Computed values

Co9Si4B2 (I-42m), interstitial Kr | r2SCAN meta-GGA (remark: with the framework broken) | binding energy of one added Kr atom -11.66 eV